First-principles data

1. rhombohedral potassium zirconium telluride (KZr4Te8) [R-3m, no. 166]: r2SCAN+rVV10 net magnetization 0.0 Bohr magnetons per atom
2. trigonal GeLaO6Sb [P312, no. 149]: HSE06 (on a learned potential's structures, which DFT didn't relax again where its forces were small, with any size correction from that potential's own relaxations, and in HSE06's lattice) lowest barrier to long-range interstitial Cu migration with the HSE06 hybrid functional 0.538 eV
3. orthorhombic ordered Hf0.5Zr1.5Si [Fmm2, no. 42]: r2SCAN+rVV10 bulk modulus 138 GPa
4. wolframite-type MgWO4 [P2/c]: the study of doping limits (r2SCAN, against HSE06's band edges) n-type doping limit below the conduction band minimum -0.07 eV, p-type pinning level E_pin − E_VBM 1.52 eV